Computed values

With LDA on r2SCAN+rVV10 geometries, we obtain for a shorted capacitor of tetragonal (P42/nmc) ZrO2 (100) between O-ended IrO2(100) electrodes (8 cation planes thick, clamped to the polar phase's lattice, pseudocubic indices, fourfold axis in the plane along the polar phase's long axis, rutile IrO2 strained to fit the film, single domain) (remark: not checked against measurements; an electrode reconstructed in the reference capacitor; an interface reacted in the reference capacitor; the film didn't stay polar in the reference capacitor) an energy relative to the same capacitor with a film that started polar of -3 meV per formula unit.